Within PBEsol, ZrO2 (polar orthorhombic Pca2₁) doped with Y on 6.25% of the cation sublattice and charge-balanced by vacancies on 1.56% of O sites (clamped to the polar phase's (111) plane at +1% biaxial strain, in its own lowest orientation, one quasi-random Zr30Y2O63 cell) (remark: not checked against measurements) is found to have an energy above the polar Pca2_1 film of 0.0 meV per formula unit. Within PBEsol, ZrO2 with the monoclinic P21/c structure, Gd acceptors on 6.25% of the cation sublattice, O-site vacancies (1.56%) providing charge compensation (clamped to the polar phase's (111) plane at +2% biaxial strain, in its own lowest orientation, one quasi-random Zr30Gd2O63 cell) (remark: not checked against measurements) is found to have an energy above the polar Pca2_1 film of -8.2 meV per formula unit. Within PBEsol, monoclinic ZrO2, space group P21/c, with Ge substituted on 6.25% of the cation sublattice (clamped to the polar phase's (001) plane at +2% biaxial strain, in its own lowest orientation, one quasi-random Zr30Ge2O64 cell) (remark: not checked against measurements) is found to have an energy above the polar Pca2_1 film of -71.7 meV per formula unit. Within LDA, Hf0.5Zr0.5O2 (Pca2₁) (clamped to the polar phase's (111) plane at -3% biaxial strain, in its own lowest orientation, one quasi-random Hf16Zr16O64 cell) (remark: not checked against measurements) is found to have an energy above the polar Pca2_1 film of -0.7 meV per formula unit. Within LDA, the antipolar Pbca phase of HfO2 (clamped to the polar phase's (011) plane at +3% biaxial strain, in its own lowest orientation) (remark: not checked against measurements) is found to have an energy above the polar Pca2_1 film of -2.3 meV per formula unit. Within r2SCAN, ZrO2 with the tetragonal P42/nmc structure (clamped to the polar phase's (001) plane at -3% biaxial strain, in its own lowest orientation) (remark: the same calculation in r2SCAN+rVV10 missed its lab check) is found to have an energy above the polar Pca2_1 film of -7.3 meV per formula unit. Within LDA, polar orthorhombic (Pca21) Hf0.5Zr0.5O2 with Ge on 6.25% of the cation sites (clamped to the polar phase's (001) plane at +1% biaxial strain, in its own lowest orientation, one quasi-random Hf15Zr15Ge2O64 cell) (remark: not checked against measurements) is found to have an energy above the polar Pca2_1 film of -4.5 meV per formula unit. vacancy-compensated Sc-doped ZrO2 in the antipolar Pbca structure, 6.25% Sc on cation sites, 1.56% V_O on O sites (clamped to the polar phase's (111) plane at 0% biaxial strain, in its own lowest orientation, one quasi-random Zr30Sc2O63 cell) was studied in LDA (remark: not checked against measurements), where its energy above the polar Pca2_1 film equals -9.6 meV per formula unit. monoclinic (P21/c) HfO2 with Al on 6.25% of the cation sites and compensating vacancies on 1.56% of the O sites (clamped to the polar phase's (001) plane at +2% biaxial strain, in its own lowest orientation, one quasi-random Hf30Al2O63 cell) was studied in LDA (remark: not checked against measurements), where its energy above the polar Pca2_1 film equals -77.0 meV per formula unit. antipolar o-HfO2 (Pbca) with uncompensated V_O on 1.56% of O sites (clamped to the polar phase's (001) plane at +2% biaxial strain, in its own lowest orientation, Hf32O63 cell) was studied in HSE06 on r2SCAN+rVV10 geometries (remark: not checked against measurements), where its energy above the polar Pca2_1 film equals -14.3 meV per formula unit. Within r2SCAN+rVV10, vacancy-compensated Ca-doped HfO2 in the antipolar Pbca structure, 3.12% Ca on cation sites, 1.56% V_O on O sites (clamped to the polar phase's (001) plane at -3% biaxial strain, in its own lowest orientation, one quasi-random Hf31CaO63 cell) (remark: not checked against measurements) is found to have an energy above the polar Pca2_1 film of -93.2 meV per formula unit. Within HSE06 on r2SCAN+rVV10 geometries, vacancy-compensated La-doped Hf0.5Zr0.5O2 in the antipolar Pbca structure, 6.25% La on cation sites, 1.56% V_O on O sites (clamped to the polar phase's (111) plane at -2% biaxial strain, in its own lowest orientation, one quasi-random Hf15Zr15La2O63 cell) (remark: not checked against measurements) is found to have an energy above the polar Pca2_1 film of 0.7 meV per formula unit. antipolar orthorhombic (Pbca) Hf0.5Zr0.5O2 with Gd on 6.25% of the cation sites and compensating vacancies on 1.56% of the O sites (clamped to the polar phase's (001) plane at -2% biaxial strain, in its own lowest orientation, one quasi-random Hf15Zr15Gd2O63 cell) was studied in LDA (remark: not checked against measurements), where its energy above the polar Pca2_1 film equals -42.1 meV per formula unit. Within PBEsol, tetragonal (P42/nmc) HfO2 doped with 6.25 at.% Si (cation basis) (clamped to the polar phase's (001) plane at -3% biaxial strain, in its own lowest orientation, one quasi-random Hf30Si2O64 cell) (remark: the same calculation in r2SCAN+rVV10 missed its lab check; the tetragonal cell is distorted, and is tetragonal only on average) is found to have an energy above the polar Pca2_1 film of -39.6 meV per formula unit. antipolar orthorhombic (Pbca) Hf0.5Zr0.5O2 with Ga on 6.25% of the cation sites and compensating vacancies on 1.56% of the O sites (clamped to the polar phase's (001) plane at -1% biaxial strain, in its own lowest orientation, one quasi-random Hf15Zr15Ga2O63 cell) was studied in r2SCAN+rVV10 (remark: not checked against measurements), where its energy above the polar Pca2_1 film equals -9.7 meV per formula unit. Within PBEsol, vacancy-compensated Sr-doped ZrO2 in the antipolar Pbca structure, 3.12% Sr on cation sites, 1.56% V_O on O sites (clamped to the polar phase's (001) plane at -1% biaxial strain, in its own lowest orientation, one quasi-random Zr31SrO63 cell) (remark: not checked against measurements) is found to have an energy above the polar Pca2_1 film of -15.2 meV per formula unit.